Calculated properties

crystal	symmetry	system	functional	remark	result
bare GaAs(110)	-	Zn atom (in C2H5Zn; bonded to C, and to As of the surface) of reacted ZnEt2 (split into C2H5Zn (on As) and C2H5 (on Ga)), coverage 0.74 per nm²	r2SCAN ΔSCF on r2SCAN+rVV10 geometries	not checked against measurements; other products may be lower	core-level Zn 2p3/2 binding-energy shift (relative to Zn bonded to 2 C in gaseous ZnEt2) -1.03 eV; initial-state part of the Zn 2p3/2 shift (relative to Zn bonded to 2 C in gaseous ZnEt2) 1.10 eV; final-state (screening) part of the Zn 2p3/2 shift (relative to Zn bonded to 2 C in gaseous ZnEt2) -2.13 eV
reaction Mo((CH3)3CNH)(NH3)* → Mo((CH3)3CNH)(NH2)* + H* on Mo/N-terminated β-Mo2N(001)	-	-	r2SCAN+rVV10//rev-vdW-DF2	this method puts whole depositions too far uphill; the program warned about an electronic state	surface reaction energy ΔE, each adsorbate in its own cell -1.20 eV
OSG (SiCOH) with one methyl group per Si atom (modeled as Si22C22O33H66)	-	reaction Si-O + HCl → Si-Cl + H-O of one molecule with one Si-O bond, one 1.65 Å bond chosen for a low-energy final state, first coordination shell 3 O + 1 C around the attacked Si and 2 Si around the leaving O, whose bond angle is 128°	r2SCAN+rVV10	this method missed its lab check on reaction energies; the glass is a bond-switching model	reaction Gibbs energy at 25 °C and 1 bar partial pressure of each gas 0.23 eV; reaction Gibbs energy at 400 °C and 1 bar partial pressure of each gas 0.78 eV; reaction Gibbs energy at 900 °C and 1 bar partial pressure of each gas 1.46 eV
tetragonal molybdenum silicide (Mo5Si3)	I4/mcm, No. 140	C_Si, Si-8h site	r2SCAN + defect scattering theory	not checked against measurements	average residual resistivity per at.% over crystal directions, dilute limit 34.3 μΩ cm per at.%; Δρ_0,a/c in the dilute limit 32.3 μΩ cm per at.%; residual resistivity increase per at.% of defects along [001], dilute limit 38.2 μΩ cm per at.%